TiBr4 adsorbed on Si/Ti-terminated C54-TiSi2(131) (axes a < b < c); RPBE//rev-vdW-DF2 (remark: the same calculation in rev-vdW-DF2 missed its lab check; some starts fell apart, so it may be short-lived); adsorption energy, with more negative values meaning stronger binding: -1.71 eV; energy of formation from Ti(s), HBr(g) and H2(g): -6.47 eV
CH2F2 adsorbed on amorphous Al2O3 with 7.2 OH per nm², coverage 0.90 per nm², intact; HSE06-D3//r2SCAN+rVV10 (remark: not checked against measurements; one small patch, and a learned potential made the glass; the surface is metastable, as it has a lower form); Ead (negative values indicate attraction to the surface): -0.46 eV
bare m-ZrO2(-111) with adsorbed BH3, molecular adsorption, coverage 0.75 nm⁻²; RPBE-D3//r2SCAN+rVV10 (remark: not checked against measurements; counts from the monomer, though the vapour can be largely dimers); Ead (negative values indicate attraction to the surface): -2.07 eV
AlMe2(OiPr) adsorbed on Si(100)-(2×1), with one OH and one H on each dimer, and every OH on the same side of the row, molecular adsorption, coverage 0.85 nm⁻²; ωB97M-V//r2SCAN+rVV10 (remark: not checked against measurements; counts from the monomer, though the vapour can be largely dimers); Ead (negative values indicate attraction to the surface): -1.76 eV
Mo(111) with adsorbed CO2; optB88-vdW//rev-vdW-DF2 (remark: the same calculation in rev-vdW-DF2 missed its lab check); adsorption energy, with more negative values meaning stronger binding: -2.03 eV; energy of formation from H2O(g), CH4(g) and H2(g): -0.16 eV
SF4 adsorbed on Ru(0001) precovered with 1 ML H in fcc hollows, molecular adsorption, coverage 0.99 nm⁻²; rev-vdW-DF2 (remark: not checked against measurements); Ead (negative values indicate attraction to the surface): -0.25 eV
BH3 on α-quartz SiO2(0001) with 9.7 geminal silanols per nm², molecular adsorption, coverage 0.70 nm⁻²; RPBE-D3//r2SCAN+rVV10 (remark: the same calculation in r2SCAN+rVV10 missed its lab check; counts from the monomer, though the vapour can be largely dimers); Ead (negative values indicate attraction to the surface): -0.73 eV
AlMe2Cl adsorbed on fluorinated bixbyite Y2O3(111), with 3.1 bridging F per nm², coverage 0.52 per nm², intact; RPA@PBEsol//r2SCAN+rVV10 (remark: not checked against measurements; counts from the monomer, though the vapour can be largely dimers); Ead (negative values indicate attraction to the surface): -2.77 eV
Ru(EtCp)2 adsorbed on bare monoclinic HfO2(-111), molecular adsorption, coverage 0.76 nm⁻²; ωB97M-V//r2SCAN+rVV10 (remark: not checked against measurements); Ead (negative values indicate attraction to the surface): -1.35 eV
Zn* on Ir(111); r2SCAN+rVV10//rev-vdW-DF2 (remark: the same calculation in rev-vdW-DF2 missed its lab check); adsorption energy, with more negative values meaning stronger binding: -2.25 eV; formation energy against Zn(s): -0.58 eV
HF adsorbed on Si-terminated hexagonal MoSi2(10-11); optB88-vdW//rev-vdW-DF2 (remark: the same calculation in rev-vdW-DF2 missed its lab check); adsorption energy, with more negative values meaning stronger binding: -0.26 eV
AlMe3 adsorbed on β-Si3N4(0001) with 6.0 OH and 6.0 NH per nm², coverage 0.67 per nm², intact; RPA@PBEsol//r2SCAN+rVV10 (remark: not checked against measurements; counts from the monomer, though the vapour can be largely dimers; the surface is metastable, as it has a lower form); Ead (negative values indicate attraction to the surface): -0.95 eV
N2 adsorbed on bare β-Ga2O3(010), coverage 0.73 per nm², intact; rev-vdW-DF2//r2SCAN+rVV10 (remark: the surface is metastable, as it has a lower form); Ead (negative values indicate attraction to the surface): -0.28 eV
ZrCl4 adsorbed on fluorinated anatase TiO2(101), with 5.2 terminal F and 5.2 bridging F per nm², coverage 0.86 per nm², intact; RPBE-D3//r2SCAN+rVV10 (remark: not checked against measurements); Ead (negative values indicate attraction to the surface): -0.40 eV
ClF3 adsorbed on monolayer MoS2 (freestanding), molecular adsorption, coverage 0.72 nm⁻²; HSE06-D3//r2SCAN+rVV10 (remark: not checked against measurements); Ead (negative values indicate attraction to the surface): -0.32 eV
H2 adsorbed on Rh(111) precovered with 3.0 PF3 per nm², 1.01 nm² cell; r2SCAN+rVV10//rev-vdW-DF2 (remark: the same calculation in rev-vdW-DF2 missed its lab check on clean surfaces; it may split as it lands; the slab's lower magnetic state isn't used); adsorption energy, with more negative values meaning stronger binding: -0.65 eV; change in E_ads with respect to the pristine surface (positive = less strongly bound): 0.00 eV